crystal	symmetry	case	method	shortest Y–O distance around Y (×2) [Å]	k$_{stretch}$(Y–O) for the 2 nearest O atoms [eV/Å²]	d(Y–O) for the 3rd nearest O atom [Å]	k$_{stretch}$(Y–O) for the 3rd nearest O [eV/Å²]	d(Y–O) for the 4th nearest O atom [Å]	Y–O stretching force constant for the 4th nearest O atom [eV/Å²]
monoclinic HfO2	P21/c	Y on Hf's site, charge -1	r2SCAN	2.16	6.5	2.23	4.8	2.27	3.4